Simulation summary

PBEsol at r²SCAN's lattice run on 4H-SiC, hydrogen in an interstitial position paired with nitrogen in an interstitial position (H_{i}–N_{i}), 4H polytype, charge 0, Cs symmetry finished: bond length H-C (at the defect) = 1.114 Å, bond length N-C (at the defect) = 1.405 Å